DFT results

At the r²SCAN+rVV10 with HSE06 band edges level, Mg<sub>3</sub>P<sub>2</sub>(110) [Ia-3] with a Sb<sub>2</sub>Se<sub>3</sub>(101) [Pnma] overlayer shows a valence band step from Mg<sub>3</sub>P<sub>2</sub> to Sb<sub>2</sub>Se<sub>3</sub> of 0.222 eV and a conduction band step from Mg<sub>3</sub>P<sub>2</sub> to Sb<sub>2</sub>Se<sub>3</sub> of -0.668 eV.
At the r²SCAN+rVV10 with HSE06 band edges level, SnSb<sub>2</sub>Te<sub>4</sub>(0001) [R-3m] with a BaF<sub>2</sub>(111) [Fm-3m] overlayer, lattice match 2 shows a valence band step from SnSb<sub>2</sub>Te<sub>4</sub> to BaF<sub>2</sub> of -4.22 eV and a conduction band step from SnSb<sub>2</sub>Te<sub>4</sub> to BaF<sub>2</sub> of 4.39 eV.
At the r²SCAN+rVV10 with HSE06 band edges level, BaSnO<sub>3</sub>(110) [Pm-3m] with a HfO<sub>2</sub>(100) [P4<sub>2</sub>/nmc] overlayer, lattice match 2 shows a valence band step from BaSnO<sub>3</sub> to HfO<sub>2</sub> of 0.153 eV and a conduction band step from BaSnO<sub>3</sub> to HfO<sub>2</sub> of 3.87 eV.
According to r²SCAN+rVV10 with HSE06 band edges, CaNb<sub>2</sub>O<sub>6</sub>(100) [Pbcn] with a ZnO(11-20) [P6<sub>3</sub>mc] overlayer has a valence band step from CaNb<sub>2</sub>O<sub>6</sub> to ZnO of 1.13 eV and a conduction band step from CaNb<sub>2</sub>O<sub>6</sub> to ZnO of -1.63 eV.
At the r²SCAN+rVV10 with HSE06 band edges level, Sr<sub>4</sub>P<sub>2</sub>O(001) [I4/mmm] with a MoSe<sub>2</sub>(0001) [P6<sub>3</sub>/mmc] overlayer shows a valence band step from Sr<sub>4</sub>P<sub>2</sub>O to MoSe<sub>2</sub> of -0.594 eV and a conduction band step from Sr<sub>4</sub>P<sub>2</sub>O to MoSe<sub>2</sub> of -1.10 eV.
At the r²SCAN+rVV10 with HSE06 band edges level, LuN(100) [Fm-3m] with an AlGaAs<sub>2</sub>(100) [P-4m2] [zincblende (110)] overlayer shows a valence band step from LuN to AlGaAs<sub>2</sub> of 0.677 eV and a conduction band step from LuN to AlGaAs<sub>2</sub> of 1.36 eV.
At the r²SCAN+rVV10 with HSE06 band edges level, CaTiO<sub>3</sub>(100) [Pnma] with a GaO<sub>2</sub>H(100) [Pnma] overlayer shows a valence band step from CaTiO<sub>3</sub> to GaO<sub>2</sub>H of -0.100 eV and a conduction band step from CaTiO<sub>3</sub> to GaO<sub>2</sub>H of 1.50 eV.
According to r²SCAN+rVV10 with HSE06 band edges, GdScO<sub>3</sub>(100) [Pnma] with a ZnS(100) [F-43m] overlayer, lattice match 2 (remark: 4f levels left out) has a valence band step from GdScO<sub>3</sub> to ZnS of 1.80 eV and a conduction band step from GdScO<sub>3</sub> to ZnS of -1.08 eV.